First-principles data

Sr5Ge7 [P-62m] by r2SCAN => interband ε2 (0.5 eV) 21, interband ε2 (0.75 eV) 21, interband ε2 (1 eV) 14, interband ε2 (1.25 eV) 11, interband ε2 (1.5 eV) 9.9, interband ε2 (2 eV) 9.8
SnPtLaSi [P21/m] by r2SCAN => interband ε2 (0.5 eV) 35, interband ε2 (0.75 eV) 20, interband ε2 (1 eV) 19, interband ε2 (1.25 eV) 19, interband ε2 (1.5 eV) 17, interband ε2 (2 eV) 17
SnPd2Si [P21/m] by r2SCAN => interband ε2 (0.5 eV) 42, interband ε2 (0.75 eV) 35, interband ε2 (1 eV) 29, interband ε2 (1.25 eV) 25, interband ε2 (1.5 eV) 22, interband ε2 (2 eV) 19
Ga6PtSr [P4/mmm] by r2SCAN => interband ε2 (3 eV) 15, interband ε2 (5 eV) 6.9
SnRh4As3 [Imm2] by r2SCAN => interband ε2 (0.5 eV) 39, interband ε2 (0.75 eV) 38, interband ε2 (1 eV) 34, interband ε2 (1.25 eV) 23, interband ε2 (1.5 eV) 23, interband ε2 (2 eV) 19
Ga2CuPtLa [P4/nmm] by r2SCAN => interband ε2 (0.5 eV) 87, interband ε2 (0.75 eV) 46, interband ε2 (1 eV) 30, interband ε2 (1.25 eV) 22, interband ε2 (1.5 eV) 23, interband ε2 (2 eV) 17
In2CuHf6 [P-62m] by r2SCAN => interband ε2 (0.5 eV) 42, interband ε2 (0.75 eV) 27, interband ε2 (1 eV) 19, interband ε2 (1.25 eV) 15, interband ε2 (1.5 eV) 18, interband ε2 (2 eV) 24
ZnNi2As [P21/c] by r2SCAN => interband ε2 (0.5 eV) 60, interband ε2 (0.75 eV) 47, interband ε2 (1 eV) 34, interband ε2 (1.25 eV) 26, interband ε2 (1.5 eV) 26, interband ε2 (2 eV) 19